HSE06 run on Cd5Se3Te2(100) (I-4m2, #119), film 6.6 angstroms in thickness finished: mean nearest-neighbour (NN) spacing = 2.655 Å, slab thickness between the outermost nuclei = 5.004 Å, shortest interatomic distance d_min = 2.605 Å
r2SCAN+D3(BJ) run on W3VS7Se (P3m1), neutral S vacancy (site 6 of 7), 36-atom cell finished: average outward breathing displacement of the defect's nearest neighbours = -0.045 Å, largest displacement of a host atom = 0.049 Å
r2SCAN run on V2ScB6 (P6/mmm, #191) finished: volume = 8.4 Å3/atom
rVV10 run on InGa5Te3Se3 (Cm) finished: lowest zone-center optical phonon frequency (negative if imaginary) = 40.59 1/cm
rVV10 run on Co2TiSe3 (P21/m, #11), ultrathin sheet, number of layers: 2 finished: net magnetic moment μ = 0.55 μ_B/atom
r2SCAN+rVV10 run on BeGeN2(010) (Pna21, #33), film 14.8 angstroms in thickness finished: ionisation energy = 6.30 eV
rev-vdW-DF2 run on HfY2N3(001) (I4/mmm, #139), film 14.1 angstroms in thickness finished: DOS near EF (about ±0.2 eV) = 0.278 states/eV per atom
r2SCAN run on PdMnS2(11-20) (R-3m, #166), film 9.3 angstroms in thickness finished: DOS near EF (about ±0.2 eV) = 0.428 states/eV per atom, spin polarization ratio near the Fermi energy = 39.71 %, largest local magnetic moment (spin contribution) = 3.872 μ_B